{"formula": "SrCuO₂", "sg": "Cmcm", "case": "Mo dopant on a Cu site, 1 in 8", "xc": "BLYP", "remark": "doubtful", "net spin moment of the cell [μB]": 0.003}
{"formula": "ferroelectric LiNbO3", "sg": "R3c", "case": "Gd substituting for Nb, 1 in 8", "xc": "HSE", "net spin moment of the cell [μB]": 5, "largest spin moment on one atom [μB]": 6.832}
{"formula": "Ba₃Sc₂WO₉", "sg": "P3̄m1", "case": "neutral O monovacancy (next to 1 W), 30-atom cell", "xc": "WC", "net spin moment of the cell [μB]": 0.064, "largest spin moment on one atom [μB]": 0.033}
{"formula": "Zn₆SSe₂Te₃", "sg": "P3m1", "case": "neutral Zn monovacancy (site 1 of 6), 36-atom cell", "xc": "MS1", "remark": "doubtful", "net spin moment of the cell [μB]": 0.268, "largest spin moment on one atom [μB]": 0.030}
{"formula": "YHSe₂", "case": "neutral Y monovacancy in a sheet, 32-atom cell", "xc": "TASK", "net spin moment of the cell [μB]": 1, "largest spin moment on one atom [μB]": 0.164}
{"formula": "VSe", "sg": "Cmcm", "case": "W dopant on a vanadium site, 1 in 16", "xc": "TM", "net spin moment of the cell [μB]": 0.999, "largest spin moment on one atom [μB]": 2.336}
{"formula": "K₂Ca₂SbBi", "sg": "P4mm", "case": "neutral K monovacancy (next to 1 Sb), 24-atom cell", "xc": "r²SCAN", "net spin moment of the cell [μB]": 1, "largest spin moment on one atom [μB]": 0.126}
{"formula": "KMg₄Sb₃", "sg": "P4/mmm", "case": "neutral Sb monovacancy (8-fold site), 32-atom cell", "xc": "optB86b-vdW", "remark": "doubtful", "net spin moment of the cell [μB]": 0.469, "largest spin moment on one atom [μB]": 0.006}
{"formula": "NbAsO₅", "sg": "P4/n", "case": "Zr dopant on a Nb site, 1 in 4", "xc": "GGA-PBEsol", "net spin moment of the cell [μB]": 1, "largest spin moment on one atom [μB]": 0.445}
{"formula": "ordered Mg₀.₅Zn₀.₅O", "sg": "C222", "case": "neutral Zn monovacancy (site 1 of 2), 24-atom cell", "xc": "r²SCAN", "net spin moment of the cell [μB]": 2, "largest spin moment on one atom [μB]": 0.449}
{"formula": "Mg15Mn", "sg": "P-6m2", "case": "neutral Mg vacancy (site 5 of 5), 48-atom cell", "xc": "rMS-RPBEl", "remark": "doubtful", "net spin moment of the cell [μB]": 12.31}
{"formula": "Cs₂LiMnO₄", "sg": "Cmc2₁", "case": "Re dopant on a Mn site, 1 in 4", "xc": "AK13", "net spin moment of the cell [μB]": 6, "largest spin moment on one atom [μB]": 1.700}
{"formula": "CoNi₂Cu₃Al₆", "sg": "Cmmm", "case": "Au dopant on a Ni site, 1 in 4", "xc": "HSE12s", "remark": "doubtful", "net spin moment of the cell [μB]": 2.42, "largest spin moment on one atom [μB]": 1.658}
{"formula": "InCdGaF₆", "sg": "P312", "case": "neutral interstitial H atom, 27-atom cell", "xc": "GGA-PBEsol", "net spin moment of the cell [μB]": 1, "largest spin moment on one atom [μB]": 0.202}
{"formula": "Bi₄Ta₂O₁₁", "sg": "P1̄", "case": "Ru dopant on a Ta site (site 2 of 2), 1 in 4", "xc": "mTASK", "net spin moment of the cell [μB]": 2.999, "largest spin moment on one atom [μB]": 2.126}
{"formula": "RbVP₂S₇", "sg": "C2", "case": "neutral native vanadium interstitial, 33-atom cell", "xc": "r²SCAN+D3(BJ)-ATM", "net spin moment of the cell [μB]": 5, "largest spin moment on one atom [μB]": 1.772}
{"formula": "CsAuF₄", "sg": "C2/m", "case": "Pt dopant on an Au site (site 2 of 2), 1 in 4", "xc": "GGA-PBEsol", "remark": "doubtful: it relaxed to a cell whose proportions differ from the given one's by over 8%", "net spin moment of the cell [μB]": 1, "largest spin moment on one atom [μB]": 0.531}
{"formula": "ordered Cs₀.₅Li₀.₅I", "sg": "Immm", "case": "neutral Cs monovacancy, 32-atom cell", "xc": "r²SCAN", "remark": "doubtful: the moment doesn't fit the electron count, so bands are partly filled on this k-mesh", "net spin moment of the cell [μB]": 0.813, "largest spin moment on one atom [μB]": 0.097}
{"formula": "SrWO₄", "sg": "C2/c", "case": "Ga dopant on a W site, 1 in 4", "xc": "GGA-PBEsol", "remark": "doubtful: it relaxed to a cell whose proportions differ from the given one's by over 8%", "net spin moment of the cell [μB]": 3, "largest spin moment on one atom [μB]": 0.563}
{"formula": "wurtzite GaP", "sg": "P63mc", "case": "Se substituting for Ga, 1 in 24", "xc": "PBEsol+D3(BJ)", "net spin moment of the cell [μB]": 1, "largest spin moment on one atom [μB]": 0.125}
{"formula": "MgBeSe₂", "sg": "I4̄2d", "case": "Sb dopant on a Se site, 1 in 16", "xc": "TASK", "net spin moment of the cell [μB]": 0.993, "largest spin moment on one atom [μB]": 0.323}
{"formula": "Sn₃PtS₄Se₄", "sg": "P3m1", "case": "neutral Pt monovacancy, 48-atom cell", "xc": "rVV10", "remark": "doubtful: the moment doesn't fit the electron count, so bands are partly filled on this k-mesh", "net spin moment of the cell [μB]": 1.045, "largest spin moment on one atom [μB]": 0.113}
{"formula": "Ag₂ZnSnS₄", "sg": "I4̄2m", "case": "Cr dopant on an Ag site, 25% Cr", "xc": "r²SCAN", "net spin moment of the cell [μB]": 4.942, "largest spin moment on one atom [μB]": 3.821}
{"formula": "NaLiBa₂H₆", "sg": "P4/mmm", "case": "Ca dopant on a Na site, 1 in 4", "xc": "MVS", "remark": "doubtful", "net spin moment of the cell [μB]": 0.206, "largest spin moment on one atom [μB]": 0.015}
{"formula": "Ag₂CdGeS₄", "sg": "Pmn2₁", "case": "vanadium dopant on an Ag site, 1 in 8", "xc": "GGA-PBEsol", "net spin moment of the cell [μB]": 3.926, "largest spin moment on one atom [μB]": 2.279}
{"formula": "Nb2VO6", "sg": "P42/mnm", "case": "Ti substituting for V, 1 in 4", "xc": "HSE03", "remark": "not the ground state", "net spin moment of the cell [μB]": 11, "largest spin moment on one atom [μB]": 2.154}
{"formula": "V₄HfTiO₁₀", "sg": "Amm2", "case": "neutral O monovacancy (next to 1 Hf and 2 V), 48-atom cell", "xc": "HSE", "remark": "doubtful: two programs disagree under PBEsol", "net spin moment of the cell [μB]": 24}
{"formula": "ilmenite-type MgTiO₃", "case": "Cd dopant on a Ti site, 7.14% Cd", "xc": "r²SCAN", "net spin moment of the cell [μB]": 2, "largest spin moment on one atom [μB]": 0.355}
{"formula": "CsMnTe₂", "sg": "P1̄", "case": "Pb dopant on a Mn site, 1 in 8", "xc": "r²SCAN+rVV10", "remark": "doubtful: the moment doesn't fit the electron count, so bands are partly filled on this k-mesh", "net spin moment of the cell [μB]": 4.333, "largest spin moment on one atom [μB]": 4.173}
{"formula": "CdSn₂O₂Br₂", "case": "N dopant on an O site in a sheet, 10% N", "xc": "r²SCAN", "net spin moment of the cell [μB]": 1, "largest spin moment on one atom [μB]": 0.309}
{"formula": "CsY₂F₇", "sg": "Cmmm", "case": "O dopant on a F site (site 2 of 3), 1 in 21", "xc": "r²SCAN", "net spin moment of the cell [μB]": 1, "largest spin moment on one atom [μB]": 0.898}
{"formula": "NaLiTe", "sg": "Pnma", "case": "P dopant on a Te site, 1 in 8", "xc": "GGA-PBEsol", "net spin moment of the cell [μB]": 0.936, "largest spin moment on one atom [μB]": 0.187}